hexagonal B6N5P (No. 189) by r²SCAN+rVV10 => calculated direct gap Eg,dir 1.488 eV
monoclinic TlGaCl2Br2 (No. 12) by HSE06@PBE => calculated direct gap Eg,dir 3.043 eV